Al(CH3)3 on the (110) surface of molybdenum precovered with 3.6 CH3 species per nm² (1.12 nm² cell) was studied in rev-vdW-DF2, where its smallest bond length between Al of the adsorbate and Mo of the surface equals 2.71 Å, its smallest bond length between C of the adsorbate and Mo of the surface equals 2.63 Å and its longest Al–C bond in the adsorbed species equals 2.02 Å.